{"formula": "NiO9Se3Sr2", "sg": "P-1", "xc": "r2SCAN+U", "net magnetic moment μ [μ_B/atom]": 0.00}
{"formula": "brizziite (NaO3Sb)", "case": "121Sb Mössbauer spectrum", "xc": "r²SCAN", "δ(Sb) relative to InSb [mm/s]": 7.83, "nuclear quadrupole coupling constant of antimony [mm/s]": -1.48, "principal EFG component Vzz at the Sb site [×10²¹ V/m²]": 3.37, "asymmetry parameter of the electric field gradient at Sb": 0.00}
{"formula": "Sr2Rh3Ga", "sg": "R-3m", "xc": "r²SCAN", "E_f [eV atom⁻¹]": -0.49}
{"formula": "HIRb2", "sg": "R-3m", "xc": "r2SCAN+rVV10", "electron band mass [m_0]": 0.50}
{"formula": "BaPbSeTe", "sg": "P4/mmm", "xc": "r2SCAN+rVV10", "E_hull [meV per atom]": 63, "cohesive energy of the solid [eV atom⁻¹]": 4.01, "ρ_calc [g cm⁻³]": 6.42, "SOC-corrected formation energy [eV atom⁻¹]": -1.331}
{"formula": "CaLa2Zn4Si4", "sg": "Immm", "xc": "r²SCAN", "remark": "metallic, and in good metals electrons carry most of the heat", "Pugh ratio (K/G)": 1.46, "longitudinal sound velocity [km/s]": 5.46, "shear-wave speed cs [km/s]": 3.26, "average sound speed v_avg [km/s]": 3.61, "Debye temp. [K]": 395, "glass limit of κ_lat [W/(m·K)]": 0.90}
{"formula": "Ag2Cl8NpPb", "sg": "P-1", "xc": "r2SCAN+rVV10", "m(Np) [Bohr magnetons]": 2.86}
{"formula": "RbK2BiSe3", "sg": "P213", "xc": "r2SCAN+rVV10", "per-atom electron population of the occupied Bi(6p) states": 2.6, "per-atom electron population of the occupied Se(4p) states": 5.0, "band center ε_4p − E_VBM of occupied Se states [eV]": -0.87}